DFT results

A pair made of hafnium-site yttrium and oxygen-site carbon (YHf–CO) in monoclinic HfO2 in P21/c, No. 14 (lowest-energy structure taken separately for each charge) was studied in DFT-HSE06 (remark: the supercell may bias an open shell's anisotropy; not checked against measurements), where its slope of the defect formation energy versus biaxial strain in the (001) plane (tensile positive) for charge state 0 equals -251 meV/% and its slope of defect formation energy vs. axial tensile strain, uniaxial stress in the [100] direction, q = 0 equals -114 meV/%.